First-principles data

| compound | case | method | remark | harmonic O-H stretch wavenumber [cm-1] | O-H bond length [Å] | Bader charge of H [e] |
|---|---|---|---|---|---|---|
| H at an interstitial site in low-density amorphous InGaZnO$_4$, ρ = 5.24 g cm⁻³ | charge +1, hydroxyl configuration, O coordinated to Ga at 1.84 Å and Zn at 2.00 Å, second-nearest O to H at 1.92 Å | r2SCAN | a learned potential made the glass; this method's wavenumbers just missed their lab check | 3419 | 0.982 | 0.63 |